First-principles data

We ran r²SCAN on an O atom (bonded to 2 In, 1 Ga and 1 Zn; 2.47 Å from the defect) at an O vacancy with one H 3.0 Å away (charge -1; as H on metal; the missing O was bonded to 1 Ga and 2 Zn; the metals nearest to the vacant site are Ga at 1.6 Å, Zn at 1.7 Å, Zn at 2.0 Å, Zn at 3.0 Å and Zn at 3.2 Å) in In-Ga-Zn oxide (amorphous, 5:1:3 metal atomic ratio) (remark: such values missed their lab check; a learned potential made the glass; it may ionize in a larger cell; metals trap two of the electrons, and in HSE06 such forms are almost never as stable as charge +1) and found that its ¹⁷O quadrupole coupling C_Q (eQV_zz/h) is -2.89 MHz and its EFG tensor asymmetry is 0.08.

When an O atom (bonded to 3 In at 2.04 to 2.12 Å) (the lower in coupling of 2 such) in In-Zn-O in the amorphous phase (In:Zn at. ratio 2:1) (pristine structure from quench run 3) is calculated with HSE06 on r2SCAN geometries (remark: such values missed their lab check; a learned potential made the glass), the ¹⁷O quadrupole coupling C_Q (eQV_zz/h) is 1.72 MHz.

When an O atom (bonded to 4 Zn; 3.69 Å from the defect) at an O vacancy (charge 0; the missing O was bonded to 1 Ga and 2 Zn; nearest metals Zn at 1.6 Å, Zn at 1.6 Å, Ga at 1.6 Å, Zn at 3.2 Å and Zn at 3.4 Å) in amorphous Ga-Zn oxide (Ga:Zn = 1:5) is calculated with LAK on r2SCAN geometries (remark: such values missed their lab check; a learned potential made the glass), the ¹⁷O quadrupole coupling C_Q (eQV_zz/h) is 2.08 MHz.

We ran HSE06 on r2SCAN geometries on an O atom (bonded to 2 In and 1 Ga; 3.25 Å from the defect) at an O vacancy (charge +2; the missing O was bonded to 3 In; nearest metals In at 2.3 Å, In at 2.6 Å, Ga at 2.9 Å, In at 3.3 Å and Ga at 3.4 Å) in amorphous In-Ga oxide (In:Ga = 2:1) (remark: such values missed their lab check; a learned potential made the glass; the sign means little, as η is near 1) and found that its ¹⁷O quadrupole coupling C_Q (eQV_zz/h) is 5.38 MHz.